Within HSE06, K₂Pt₄SeS₅ [#8] (remark: doubtful: two programs disagree under PBEsol) is found to have a directional harmonic mean hole mass ⟨1/mh*⟩⁻¹ of 1.321 mₑ.